DFT results

Crystal & Space group & Case & Theory & Remark & Principal ¹¹⁵In hyperfine value (smallest in size) [MHz] & Principal ¹¹⁵In hyperfine value (middle in size) [MHz] & Principal ¹¹⁵In hyperfine value (largest in size) [MHz] \\
\hline
bixbyite In$_2$O$_3$ & Ia$\bar{3}$ & Ni$_{In}$ defect, charge 0, spin 1/2, on the In site with 6 O at a mean 2.18 Å, about Ci symmetry, nucleus: In with 6 O at 2.11 to 2.25 Å, 3.79 Å from the atom with the most spin, mean of 2 alike & HSE06 & the isotropic part lacks core polarization & 21.6 & 22.0 & 22.4 \\